Computed values

HfZrO4 (Pc), Ga on Hf's site next to Y on Zr's site, an ordered alloy, in its lowest form at each charge
functional: DD-r²SCAN
remark: not checked against measurements
defect relaxation volume for q = 0: 8.3 Å3
slope of the defect formation energy versus biaxial strain in the (001) plane (tensile positive) for charge state 0: -119 meV/%
formation energy change per unit tensile strain under [100] uniaxial stress, defect charge 0: 12 meV/%

wurtzite aluminum nitride, boron–zirconium complex (B_Al–Zr_Al), minimum-energy configuration at every charge state
functional: r2SCAN meta-GGA
remark: not checked against measurements
defect relaxation volume for q = 0: -0.7 Å3
slope of the defect formation energy versus biaxial strain in the (001) plane (tensile positive) for charge state 0: -68 meV/%
minimum ∂E_form/∂ε over orientations, uniaxial tension along [100] with lateral relaxation, charge state 0: -56 meV/%
highest slope of formation energy vs. tensile strain among defect orientations, uniaxial stress along [100], charge 0: -8 meV/%

TiC (Fm-3m), interstitial Cl, another low site, Cl takes a site of C and pushes that atom out, Cl next to 6 Ti and 5 C, host C displaced off the lattice sites, 0.05 Å from the nearest ideal C site
functional: r2SCAN meta-GGA
remark: rough, from a coarse k-mesh
relaxation volume ΔV_rel: 19.0 Å3

diamond cubic silicon (Fd-3m), palladium–hydrogen complex (Pd_Si–H_i), minimum-energy configuration at every charge state
functional: HSE06 hybrid DFT
remark: the spin is unsure
defect relaxation volume in charge state -1 at EF = E_VBM: -0.2 Å3
trace of the relaxation volume tensor for q = -1, EF at the CBM: 2.6 Å3
min. slope of formation energy vs. (001) biaxial tensile strain across orientational variants of the defect, q = -1, EF = VBM: -53 meV/%
max. slope of formation energy vs. (001) biaxial tensile strain across orientational variants of the defect, q = -1, EF = VBM: 42 meV/%
dE_f/dε for uniaxial stress ∥ [110] (ε > 0 in tension, q = -1, EF = E_VBM, min. over orientations): -68 meV/%
max. dE_f/dε over orientations (uniaxial stress ∥ [110], tensile ε > 0, q = -1, EF = E_VBM): 84 meV/%